Simulation summary

At the AM05 level, Ba2 C4 Ca1 O12 Sr1 (No. 6) (remark: doubtful: it includes the strain energy of another functional's geometry) shows a mixing enthalpy with respect to P21/m BaCaC2O6 and P21/m BaSrC2O6 of 3.339 meV per atom.